DFT results

hybrid DFT (HSE06) predicts that the (011) surface of Sc2TeS2 (Immm) (ending in S over Sc, from the bulk band edges) has an electron affinity (EA) of 4.3 eV.
hybrid DFT (HSE06) gives the (010) face of Cs4Zn3F10 (No. 64) (top layer CsF, then Zn, from the bulk band edges) an electron affinity (EA) of 0.1 eV.
hybrid DFT (HSE06) predicts that the (010) face of Ca2InRhO6 (No. 14) (top layer O, then O, from the bulk band edges) has an electron affinity (EA) of 4.2 eV.
DFT (r2SCAN) gives the (-111) surface of Li4TeO5 (P-1) (ending in Li over Li and O, from the bulk band edges) an electron affinity (EA) of 2.6 eV.
hybrid DFT (HSE06) predicts that the (110) face of half-Heusler NbFeSb (top layer NbFeSb, then NbFeSb, from the bulk band edges) has an electron affinity (EA) of 3.1 eV.
hybrid DFT (HSE06) gives the (11-20) face of wurtzite GaAs (top layer GaAs, then GaAs, from the bulk band edges) an electron affinity (EA) of 3.8 eV. In the lab, GaAs (F-43m) shows an electron affinity of 4.07 eV (p-type).
DFT (r2SCAN) predicts that the (010) surface of Mg2CdS3 (Fdd2) (ending in MgCdS2 over S, from the bulk band edges) has an electron affinity (EA) of 3.6 eV.
hybrid DFT (HSE06) predicts that the (111) surface of ScRhZn4 (F-43m) (ending in 3 Zn over Rh, from the bulk band edges) has an electron affinity (EA) of 3.4 eV.
DFT (r2SCAN) gives the (10-11) face of BaAg6F12 (No. 166) (top layer a half layer of BaF2, then F, from the bulk band edges) an electron affinity (EA) of 5.8 eV.
DFT (r2SCAN) predicts that the (100) face of Ba5B4O10F2 (No. 15) (top layer a half layer of Ba, then O, from the bulk band edges) has an electron affinity (EA) of -1.7 eV.
r2SCAN+U predicts that the (211) face of ErCu3Fe4O12 (No. 204) (top layer O, then CuFe (out of ErCuFe2O2) and O, from the bulk band edges) (remark: 4f levels left out) has an electron affinity (EA) of 5.7 eV.
DFT (r2SCAN) predicts that the (112) face of BaLa2ZnO5 (No. 140) (top layer a half layer of Zn2O2, then O, from the bulk band edges) has an electron affinity (EA) of 1.3 eV.
hybrid DFT (HSE06) predicts that the (010) face of Ca2CoSbO6 (No. 14) (top layer 2 O, then Ca, from the bulk band edges) has an electron affinity (EA) of 4.6 eV.
hybrid DFT (HSE06) predicts that the (110) surface of SnGeO4 (Cmmm) (ending in O over Sn, from the bulk band edges) has an electron affinity (EA) of 6.5 eV.
hybrid DFT (HSE06) gives the (001) face of Ba2Cu2Cd2S5 (No. 12) (top layer a half layer of S, then S and Ba, from the bulk band edges) an electron affinity (EA) of 3.9 eV.
hybrid DFT (HSE06) gives the (01-12) face of Ca4PdO6 (No. 167) (top layer a half layer of Ca, then O, from the bulk band edges) an electron affinity (EA) of 0.7 eV.
r2SCAN+rVV10 gives the (110) face of C2H7N4NaO2 (No. 62) (top layer 2 H (out of H4N4), then H, HO (out of NaCHO2), C (out of CHN2), a half layer of H, HN2 (out of CHN2), NaCO (out of NaCHO2), H2N4 (out of H4N4) and H, from the bulk band edges) an electron affinity (EA) of 1.4 eV.
hybrid DFT (HSE06) predicts that the (100) face of RbVO2(SeO4)·3H2O (No. 4) (top layer O (out of OSe), then H (out of OH), O (out of OH), O, Se (out of OSe) and H, from the bulk band edges) has an electron affinity (EA) of 4.1 eV.
r2SCAN+U+rVV10 predicts that the (11-1) surface of Mn(H2PO4)2·2H2O (P21/c) (ending in H over half a plane of O, O, H, P, H, H2O, O, half a plane of O, H, H, O, O and O, from the bulk band edges) has an electron affinity (EA) of 1.3 eV.
DFT (r2SCAN) gives the (110) face of wurtzite-derived Mg2PN3 (top layer N, then MgPN, from the bulk band edges) an electron affinity (EA) of 1.2 eV.
hybrid DFT (HSE06) gives the (210) face of cubic antiperovskite Na3OCl (top layer a half layer of NaCl, then Na2O, from the bulk band edges) an electron affinity (EA) of 1.5 eV.
hybrid DFT (HSE06) gives the (010) surface of La2AgP2O (C2/m) (ending in La2AgP2O over La2AgP2O, from the bulk band edges) an electron affinity (EA) of 3.0 eV.
r2SCAN+rVV10 gives the (111) face of rocksalt PbSe (No. 225) (top layer a half layer of Pb, then Se, from the bulk band edges) an electron affinity (EA) of 3.4 eV. In the lab, PbSe (Fm-3m) shows an electron affinity of 4.2 eV.
hybrid DFT (HSE06) gives the (110) face of spinel ZnMn2O4 (top layer a half layer of Zn, then 2 O, from the bulk band edges) an electron affinity (EA) of 2.8 eV.